{"compound": "NiCl2(10-14) with a single extra NiCl2 formula unit", "system": "added Ni atom (originally bonded to 4 Cl), cell area 1.44 nm²", "method": "r2SCAN+rVV10", "Bader charge on Ni [e]": 1.09, "shortest nickel–surface bond length [Å]": 2.24}
{"compound": "bare NiO(100)", "system": "top Ni atom (originally bonded to 5 O) carrying 1 HCOO (the surface has 1 H on its O atoms), 1.38 nm² cell", "method": "r2SCAN+rVV10", "Bader charge on Ni [e]": 1.28, "total net charge on the ligands (Bader) [e]": -0.73, "Δz of the Ni atom (positive outward) [Å]": 0.12, "shortest nickel–surface bond length [Å]": 2.03, "N_b(Ni–surface), remaining": 4}
{"compound": "cubic boron arsenide", "space_group": "#216", "system": "nickel-for-boron substitution", "method": "r2SCAN", "remark": "this charge state isn't settled", "Bader charge of the Ni atom in charge state -1 [e]": 0.05}
{"compound": "orthorhombic germanium selenide", "system": "nickel interstitial", "method": "r2SCAN+rVV10", "remark": "this charge state isn't settled", "Bader charge of the Ni atom in charge state +2 [e]": 0.38}